Computed values

PBE predicts that Sn₂BiTaO₆ (#123) has a density of states within about 0.2 eV of the Fermi level of 0.243 states/eV per atom.
r²SCAN+rVV10 gives Zr₂InC MAX phase (+3% (0001) biaxial strain) a density of states within about 0.2 eV of the Fermi level of 0.272 states/eV per atom.
r2SCAN gives Pd₆AlBBi (#174) (-3.6% axial strain in the [0001] direction) a density of states within about 0.2 eV of the Fermi level of 0.304 states/eV per atom, an energy relative to the unstrained cell of 8.041 meV/atom and a uniaxial stress, positive in tension of -4.912 GPa.
PBEsol gives Hf₂Ta₃C₅ (#166) (-2% (0001) biaxial strain) a density of states within about 0.2 eV of the Fermi level of 0.259 states/eV per atom, an energy relative to the unstrained cell of 18.63 meV/atom and a mean in-plane stress, positive in tension of -13.40 GPa.
PBE predicts that β′-AuZn has a density of states within about 0.2 eV of the Fermi level of 0.237 states/eV per atom.
optB88-vdW predicts that MgGe₂PbO₅ (#156) (with the lattice vectors of MgGe₂SnO₅) has a density of states within about 0.2 eV of the Fermi level of 0.159 states/eV per atom.
r2SCAN gives AuBi₂ (#225) a density of states within about 0.2 eV of the Fermi level of 0.258 states/eV per atom, a mean Fermi velocity of 13.23 10⁵ m/s, an elastic constant C11 of 94.23 GPa, an elastic constant C12 of 60.64 GPa and an elastic constant C44 of 0.08 GPa.
PBEsol predicts that Co₃Pt₂Ni₃ (#115) (-2% (001) biaxial strain) has a density of states within about 0.2 eV of the Fermi level of 1.260 states/eV per atom, a spin polarisation near the Fermi level of -61.63 %, a largest spin moment on one atom of 1.728 μB and a mean in-plane stress, positive in tension of -6.197 GPa.